DFT results

With r²SCAN+SOC, we obtain for hexagonal Zr2NTe (P63/mmc) a volume of 17.7 Å³ per atom.